{"formula": "bare Co(0001)", "case": "surface Co atom (bonded to 9 Co, and to C and Al of the adsorbate; 0.1 Å above the adsorbate-free surface's top heavy atom) beside intact adsorbed AlEt3, coverage 1.19 per nm²", "xc": "RPBE ΔSCF on r2SCAN+rVV10 geometries", "remark": "its lab check passed, but had no case like this; partly dissociated, with a bond stretched by over 18%; at best metastable, as a reacted form is lower; about the mean of a spin-split line", "Co 2p3/2 core-level shift with respect to the substrate line [eV]": 0.00}
{"formula": "bare CoSi2(111), ending in a Si-Co-Si trilayer", "case": "surface Co atom (bonded to 5 Si, and to O of the adsorbate; 0.5 Å below the adsorbate-free surface's top heavy atom) beside reacted RuO4 (split into O3Ru (on Co and Si) and O (on Co and Si)), coverage 0.91 per nm²", "xc": "RPBE ΔSCF on r2SCAN+rVV10 geometries", "remark": "its lab check passed, but had no case like this; other products may be lower", "Co 2p3/2 core-level shift with respect to the substrate line [eV]": -0.37}